First-principles data

Calculations on the (010) surface of brannerite-type CdV2O6 (space group C2/m) (3.5 Å film) with PBE yield an electron affinity of 5.14 eV.
With PBEsol, we obtain for a (11$\bar{2}$0) slab of wurtzite magnesium monoxide (space group P6$_{3}$mc) (slab thickness = 9.9 Å) an electron affinity of 2.58 eV. Experimentally, MgO (Fm-3m) has an electron affinity of 1 eV.